Calculated properties

## gas-phase dissociative ionization e⁻ + HfCl2(NMe2) → HfCl(NMe2) + Cl⁺ + 2 e⁻
r2SCAN-D4//ωB97X-D3(BJ) results
remark: not checked against measurements; the spin-orbit correction may lower a closed shell slightly too much
thermochemical threshold Eth(0 K): 18.51 eV

## gas-phase ion-pair formation e⁻ + InBr3(py) → InBr3⁻ + pyridine⁺ + e⁻, py: pyridine
B2GP-PLYP-D3(BJ)//ωB97X-D3(BJ) results
remark: not checked against measurements
thermochemical threshold Eth(0 K): 8.13 eV

## gas-phase dissociative electron attachment e⁻ + Mo(allyl)(CO) → Mo(CO)⁻ + allyl
B2GP-PLYP-D3(BJ)//ωB97X-D3(BJ) results
remark: not checked against measurements; a ground state's spin is unsure; spin-contaminated
thermochemical threshold Eth(0 K): 2.58 eV

## gas-phase dissociative ionization e⁻ + AlEtCl → AlEt⁺ + Cl + 2 e⁻
PBE0-D3(BJ)//ωB97X-D3(BJ) results
remark: not checked against measurements
thermochemical threshold Eth(0 K): 11.12 eV

## the gas-phase dissociative ionization e⁻ + SnCp2 → SnCp⁺ + Cp + 2 e⁻
PBE0-D3(BJ)//ωB97X-D3(BJ) results
remark: not checked against measurements
thermochemical threshold Eth(0 K): 7.85 eV

## gas-phase ion-pair formation e⁻ + SiF(NMe2)3 → Si(NMe2)3⁺ + F⁻ + e⁻
ωB97M-V//ωB97X-D3(BJ) results
remark: not checked against measurements
thermochemical threshold Eth(0 K): 8.52 eV

## gas-phase dissociative electron attachment e⁻ + SiPhCl3 → SiPhCl2 + Cl⁻
B2GP-PLYP-D3(BJ)//ωB97X-D3(BJ) results
remark: not checked against measurements
thermochemical threshold Eth(0 K): 1.17 eV

## the gas-phase dissociative electron attachment e⁻ + VO(NH2)3 → VO(NH2)2⁻ + NH2
ωB97M-V//ωB97X-D3(BJ) results
remark: not checked against measurements; unsure, as CCSD(T) disagrees
thermochemical threshold Eth(0 K): 1.99 eV

## gas-phase dissociative ionization e⁻ + CHCl=CHCl → CHClCCl + H⁺ + 2 e⁻, parent molecule: (Z)-1,2-dichloroethylene
CCSD(T)//ωB97X-D3(BJ) results
thermochemical threshold Eth(0 K): 18.26 eV

## gas-phase dissociative ionization e⁻ + IrCp(C2H4) → IrCp + C2H4⁺ + 2 e⁻
r2SCAN-D4//ωB97X-D3(BJ) results
remark: not checked against measurements
thermochemical threshold Eth(0 K): 13.16 eV

## dissociative electron ionisation of an isolated Mo(O)HCl molecule giving neutral MoOCl, H⁺ and 2 outgoing electrons
B2GP-PLYP-D3(BJ)//ωB97X-D3(BJ) results
remark: not checked against measurements
thermochemical threshold Eth(0 K): 16.45 eV

## dissociative attachment process e + TaF4Cl → F⁻ + TaF3Cl in the gas phase
r2SCAN-D4//ωB97X-D3(BJ) results
remark: not checked against measurements
thermochemical threshold Eth(0 K): 2.71 eV

## gas-phase dissociative electron attachment e⁻ + MoCl2(OEt) → MoCl2 + OEt⁻
B2GP-PLYP-D3(BJ)//ωB97X-D3(BJ) results
remark: not checked against measurements
thermochemical threshold Eth(0 K): 2.40 eV

## dissociative electron ionisation of an isolated TeH(CF3) molecule giving neutral Te(CF3), H⁺ and 2 outgoing electrons
r2SCAN-D4//ωB97X-D3(BJ) results
remark: not checked against measurements
thermochemical threshold Eth(0 K): 16.31 eV

## gas-phase DI channel e⁻ + SiHF2I → 2e⁻ + SiHFI⁺ + F
r2SCAN-D4//ωB97X-D3(BJ) results
remark: not checked against measurements
thermochemical threshold Eth(0 K): 14.36 eV

## gas-phase dissociative electron attachment e⁻ + HNEt2 → CH3CH2NHCH2 + CH3⁻, parent molecule: diethylamine
ωB97M-V//ωB97X-D3(BJ) results
remark: not checked against measurements
thermochemical threshold Eth(0 K): 3.40 eV